Simulation summary

Calculations on Sn/1H-WSe2 monolayer with one upper-face Se monovacancy (one Sn atom, no substrate) (adsorbed from above) with r²SCAN+rVV10 yield a Bader charge of Sn of 0.36 e, a Hirshfeld moment of Sn of 0.32 μB, a net spin moment of 2 μB and a shortest Sn-W distance of 2.96 Å. Calculations on oxygen vacancy in amorphous mixed In–Ga oxide, metal ratio In:Ga = 2:1 (averaged over 4 sites whose O site has 2 In and 2 Ga neighbours) with HSE06 (remark: a learned potential made the glass; not checked against measurements) yield a lowest single-hop barrier (charge +2, the vacancy moves) of 0.52 eV. Calculations on an O vacancy holding one H (charge -1; with two electrons trapped on metals) in amorphous InGaZnO_x (In/Ga/Zn molar ratio 1/3/6) with r²SCAN (remark: not checked against measurements; a learned potential made the glass; without the cell's charged background, about 0.2 eV higher per unit of positive charge; with the core hole its sign may differ; some sites may ionize in a larger cell; some sites aren't minima in HSE06; some sites include a lasting rearrangement of the glass; most sites are probably less stable than at charge +1) yield an initial-state O 1s binding-energy shift (averaged over the O within 4 Å of the defect, relative to the same atoms without it, mean over 12 sites) of -0.05 eV, an initial-state O 1s binding-energy shift (averaged over the O within 4 Å of the defect, relative to the same atoms without it, lowest of 12 sites) of -0.17 eV and an initial-state O 1s binding-energy shift (averaged over the O within 4 Å of the defect, relative to the same atoms without it, highest of 12 sites) of 0.18 eV. Calculations on the reaction H* + H* → H2(g) (recombinative desorption) at two bonded surface atoms (Ga-H and N-H) on In0.25Ga0.75N (10-10) surface, otherwise clean (surface cell area 1.39 nm²) with r²SCAN+rVV10 (remark: one random arrangement of the alloy) yield a zero-point correction to the activation barrier of -0.15 eV and a zero-point correction to the reaction energy (to the separated products) of -0.23 eV. With transition-state theory on r²SCAN+rVV10, we obtain for the reaction TiCl4 → TiCl3* + Cl* at a full inhibitor layer of acetylacetone (enol) (bound by Hacac → C5H7O2* + ½ H2; 2.5 per nm²), less one molecule per cell, on clean Ru(0001) (1.57 nm² periodic slab, gas held at 10 Pa) (remark: not checked against measurements; from a constrained structure, not a true saddle; other bonds change too; with estimated vibrations) a log10 of the reverse rate constant in s⁻¹ (250 °C) of 12.2 and a log10 of the reaction probability per collision (250 °C) of 0.0. With ωB97M-V/SMD//B3LYP-D4, we obtain for the TS1 structure for attack of HF on InCl2(H2O)-NH2 (a molecular model of InN) leading to In–N cleavage in water (3 further explicit waters, etchant at 1 mol/L, a path on which the metal first binds the new group; at this point: In-F forms) a In-N Wiberg bond order (bond to the leaving group) of 0.41, an intrinsic atomic orbital charge on the central In of 1.34 e, an intrinsic atomic orbital charge on the leaving N of -0.82 e and a In-F Wiberg bond order (forming bond) of 0.07. With r²SCAN+rVV10, we obtain for Sc-doped wurtzite AlN with Sc on 12.5% of cation sites (zero pressure, single Al42Sc6N48 SQS realization, uniform (no nucleation or domain walls) switching through the layered hexagonal structure) a spontaneous polarization (half the charge switched along c) of 126.8 μC/cm², a mean travel of the anions relative to the cations of 1.145 Å and an effective charge of an anion over its travel of -2.98 e. With ωB97M-V/C-PCM//B3LYP-D4, we obtain for the aqueous oxidation of the Si-H bond of Si(SiH3)(CH3)(OH)-H (a cluster model of silicon with carbon) by H2O2 (stepwise oxidative pathway, 1 M etchant, 3 added explicit waters) (remark: this method missed its lab check) a Gibbs energy of the reactant complex relative to the separated reactants (25 °C) of 23.8 kJ/mol, a Gibbs energy of the intermediate relative to the separated reactants (adduct, 25 °C) of 100.7 kJ/mol, a Gibbs energy of the second transition state relative to the separated reactants (H-O forms, Si-H breaks, O-O breaks and H transfer, 25 °C) of 121.0 kJ/mol and a Gibbs energy of the product complex relative to the separated reactants (25 °C) of -430.2 kJ/mol. With LAK on r²SCAN geometries, we obtain for an O atom (bonded to 2 Ga and 1 Zn; 2.79 Å from the defect) at an O vacancy holding one H (charge -1; as H on metal; the missing O was bonded to 1 In, 1 Ga and 1 Zn; nearest metals Zn at 1.6 Å, Ga at 2.0 Å, In at 2.5 Å, Ga at 3.2 Å and Zn at 3.7 Å) in low-density a-InGaZnO4 model with ρ = 4.75 g·cm⁻³ (remark: such values missed their lab check; a learned potential made the glass; metals trap two of the electrons, and in HSE06 such forms are almost never as stable as charge +1) a quadrupole coupling C_Q of ¹⁷O of 4.52 MHz. Calculations on the reaction GaCl(g) → GaCl* (adsorption of a growth species) on clean AlN(11-20) (1.07 nm² cell) with r²SCAN+rVV10 yield a shortest bond from the adsorbed Ga to the surface's N of 2.01 Å, a shortest bond from the adsorbed Ga to the surface's Al of 2.65 Å and a shortest bond from the adsorbed Cl to the surface's Al of 2.26 Å. Calculations on the band of the O-H stretch of hydrogen-bonded OH bonded to Si (the 2nd highest in wavenumber of 3 such; one mode per cell) at the reacting site after the step O-H* + SiMe3(NMe2) → O-SiMe2(NMe2)* + CH4 on amorphous SiO2 with 4.1 OH per nm² (1.5 nm² cell) with r²SCAN+rVV10 (remark: such values missed their lab check in r2SCAN+rVV10; one small patch, and a learned potential made the glass; noisy force constants; the product may have lower forms) yield a harmonic wavenumber of 3347 cm-1 and a harmonic wavenumber with D in place of H of 2442 cm-1. With ωB97M-V/C-PCM//B3LYP-D4, we obtain for Si-O bond breaking by H3PO4(aq) plus H3O⁺(aq) in SiO2 modeled as a SiF3-OSi(OH)3 cluster (microsolvated by 3 additional H2O, c(preassociated etchant) = 1 mol/L, associative path) (remark: this method missed its lab check) a Gibbs energy of the reactant complex relative to the separated reactants (25 °C) of 24.9 kJ/mol, a Gibbs energy of the first intermediate relative to the separated reactants (adduct, 25 °C) of 27.9 kJ/mol, a Gibbs energy of the second intermediate relative to the separated reactants (adduct, 25 °C) of 64.9 kJ/mol, a Gibbs energy of the third intermediate relative to the separated reactants (adduct, 25 °C) of 56.0 kJ/mol, a Gibbs energy of the fourth transition state relative to the separated reactants (Si-O breaks, 25 °C) of 56.2 kJ/mol and a Gibbs energy of the product complex relative to the separated reactants (25 °C) of 30.3 kJ/mol. With PBEsol (partly with r²SCAN force constants) + T-matrix and Boltzmann transport, we obtain for an As-for-Ga substitution in gallium(III) nitride (defects of charge +2 at 1 × 10²⁰ cm⁻³, no scattering by free electrons or holes) (remark: the same calculation in r2SCAN missed its lab check on dopants that give free carriers; the defect's scattering is probably a little low) a mean phonon-defect scattering rate from the force-constant change alone (1 THz) of 0.0083 ns⁻¹, a mean phonon-defect scattering rate from the force-constant change alone (1.5 THz) of 0.049 ns⁻¹, a mean phonon-defect scattering rate from the force-constant change alone (2 THz) of 0.18 ns⁻¹, a mean phonon-defect scattering rate from the force-constant change alone (3 THz) of 1.4 ns⁻¹, a mean phonon-defect scattering rate from the force-constant change alone (4 THz) of 9.3 ns⁻¹ and a mean phonon-defect scattering rate from the force-constant change alone (6 THz) of 34 ns⁻¹. With PBE0-D3(BJ)//ωB97X-D3(BJ), we obtain for the gas-phase ion-pair formation e⁻ + GeH2Ph → GeHPh⁺ + H⁻ + e⁻ (remark: not checked against measurements) a thermochemical threshold energy at 0 K of 9.60 eV. Calculations on adsorbed SiCl2CH3 on Si-terminated NbSi2(10-12) with optB88-vdW//rev-vdW-DF2 (remark: the same calculation in rev-vdW-DF2 missed its lab check) yield a formation energy (against CH4(g), SiH4(g), HCl(g) and H2(g)) of -2.37 eV. Calculations on a B-for-O substitution in tetragonal hafnium dioxide in P42/nmc, tetragonal (chemical potentials referenced to the elemental phases) with r²SCAN with HSE06 band edges (remark: an unsure finite-size correction; not checked against measurements) yield a formation energy with Fermi level in mid gap of 1.96 eV and a most stable charge with Fermi level in mid gap of 5 e.